First-principles data

- Si [Fd-3m], W interstitial at the Lomer dislocation, Burgers vector 1/2⟨110⟩, line along ⟨110⟩, glide plane (001), core structure: 5/7 ring, one defect per 15.4 Å of line: r²SCAN (remark: the crystal between the cell's cores is strongly sheared) d<sub>NN</sub>(W) at the dislocation core, q = 0 2.39 Å, q_Löwdin(W) at the dislocation core, defect charge q = 0 0.24 e, lowest-energy site to core center distance (q = 0) 4.7 Å, ΔV/V (Voronoi) of its most favorable site in the clean core (q = 0) 1.6 %
- Mo [Im-3m], W on Mo's site at the ⟨100⟩ edge dislocation, Burgers vector ⟨100⟩, line along ⟨011⟩, glide plane (011), one defect per 8.9 Å of line: PBEsol shortest interatomic distance to W at the core 2.57 Å, q_Löwdin(W) at the dislocation core 0.14 e, core-centre distance of the minimum-energy site 4.2 Å, excess Voronoi volume of the lowest-energy site, evaluated in the undecorated dislocation core 4.1 %
- Ti [P63/mmc], W on Ti's site at the I2 stacking fault on (0001): r²SCAN nearest-neighbour distance of W at the site closest to the fault plane 2.858 Å, nearest-neighbor distance of W far from the fault 2.812 Å, relaxation volume at a bulk-like site far from the fault plane -2.3 Å³
- Ta [Im-3m], substitutional W on the Ta site at the 1/2⟨111⟩ screw dislocation, b = 1/2⟨111⟩, ξ ∥ ⟨111⟩, defect repeated periodically every 8.5 Å along the line: PBEsol shortest interatomic distance to W at the core 2.73 Å, q_Löwdin(W) at the dislocation core 0.13 e, core-centre distance of the minimum-energy site 5.8 Å, excess Voronoi volume of the lowest-energy site, evaluated in the undecorated dislocation core -0.3 %